Computed values

With HSEsol, we obtain for a (100)-oriented YRh2B2C surface (I4/mmm) (slab thickness = 5.6 Å) a calculated bandgap of 0.0 eV.

With mBEEF, we obtain for the (10-10) surface of TaCo (P63/mmc) (4.3 Å film) a DOS near EF (about ±0.2 eV) of 0.996 states/eV per atom, a spin polarization near the Fermi level of -32.24 % and a largest atomic spin magnetic moment of 1.690 Bohr magnetons.

Calculations on CoSn4 (Ccce) with GGA-PBEsol (remark: doubtful) yield a DOS near EF (about ±0.4 eV) of 0.449 states/eV per atom.

With GGA-PBEsol, we obtain for Nb2Au3 (I4/mmm) a DOS near EF (about ±0.2 eV) of 0.679 states/eV per atom.

With r2SCAN0, we obtain for MgCd4S3Se2 (P1) a calculated largest Eg near the Fermi energy of 3.116 eV and a calculated energy separation between the highest filled and lowest empty states of 3.116 eV.

With DFT-LDA, we obtain for a Pt dopant on an Au site (PtAu) in AuCu I (1 of 16 replaced) (remark: doubtful: it includes the strain energy of another functional's geometry) a substitution energy E_sub of -0.3 eV.

Calculations on Pt substituting for Si in fluorite-type CoSi2 (Fm-3m) (1 in 16) with DFT-LDA (remark: doubtful: it includes the strain energy of another functional's geometry) yield a substitution energy E_sub of 1.1 eV.

With r²SCAN, we obtain for a (11-20)-oriented Y2CuAl3 surface (P3m1) (slab thickness = 4.4 Å) a specific surface energy of 1.4 J m⁻².